Calculated properties

W4STe7 (Cm), Bi_Te defect (site 2 of 7), 1 of 14 replaced by MACE-MPA-0 (machine-learned potential) (remark: doubtful: it includes the strain energy of another functional's geometry) => substitution energy E_sub 1.32 eV
HfTi3C2N2 (Pmmm), V_N^0 defect (next to 2 Hf and 4 Ti), 32-atom cell, chemical potentials of the pure elements by PET-OMAD-S (machine-learned potential) => formation energy 3.35 eV